Calculations on N3 V1 Zr2 (C2/m, #12) with r²SCAN yield a mean atomic volume of 11.4 Å³ per atom.